Crystal	Symmetry	System	Functional	Remark	Result
trigonal Si3N4(10-10) covered by orthorhombic Bi2SiO5(100)	-	-	r²SCAN+rVV10 with HSE06 band edges	this method missed its lab check	conduction offset (film less substrate) -3.25 eV
MnRuIr2	I4/mmm	-	DFT-r2SCAN	-	field gradient's asymmetry (Ir) 0.00; quadrupole coupling size (Ir) 107 MHz; highest NQR line (Ir) 53.3 MHz
InCo3Sc4	No. 123	-	r²SCAN+SOC	-	magnetic anisotropy constant -0.054 MJ/m³; magnetic anisotropy energy -0.016 meV per magnetic atom
HgLiNaBr4	No. 74	-	r²SCAN+rVV10	-	field gradient's asymmetry (Na) 0.12; field gradient Vzz (Li) 0.03 ×10²¹ V/m²
HgBaSbH	No. 156	-	r²SCAN+rVV10	-	quadrupole coupling size (Hg) 61.8 MHz; highest NQR line (Hg) 30.9 MHz
PtIr2Mg6	No. 164	-	DFT-r2SCAN	-	field gradient Vzz (Ir) -3.45 ×10²¹ V/m²; field gradient's asymmetry (Ir) 0.00; quadrupole coupling size (Ir) 68.2 MHz; highest NQR line (Ir) 34.1 MHz; field gradient Vzz (Pt) 1.77 ×10²¹ V/m²; field gradient's asymmetry (Pt) 0.00
AuAgCa4N	No. 63	-	DFT-r2SCAN	-	field gradient Vzz (Au) 6.67 ×10²¹ V/m²; field gradient's asymmetry (Au) 0.13; quadrupole coupling size (Au) 88.2 MHz; highest NQR line (Au) 44.2 MHz
LaNbO6Te	No. 2	hole transport	HSE06+SOC	-	Seebeck coefficient at 300 K (doping 1e+21 per cm³) 94 μV/K